Simulation summary

At the DD-PBE0 on HSE06 geometries level, an iridium substitutional on indium (Ir_In) in bixbyite In2O3 (space group Ia-3) (charge +1, spin 1/2, on the In site with 6 O at a mean 2.18 Å, about Ci symmetry, nucleus: In with 6 O at 2.11 to 2.29 Å, 3.35 Å from the atom with the most spin, mean of 2 alike) (remark: the isotropic part lacks core polarization) shows an indium-115 isotropic HFC constant of 154 MHz and a ¹¹⁵In anisotropic HF coupling A_aniso (A∥ = A_iso + 2A_aniso) of 7.32 MHz.